First-principles data

compound & space group & system & experimental value & theory & result \\
\hline
6R-tantalum diselenide & - & - & - & r²SCAN+D3(BJ) & density of states N(E) averaged over approximately EF ± 0.4 eV 0.533 states/eV per atom \\
zinc oxide & R3m, No. 160 & (11-20) slab, 4.8 Å film & ZnO (P63mc): ionisation energy 7.4 eV & LDA & E_vac − E_VBM 5.87 eV \\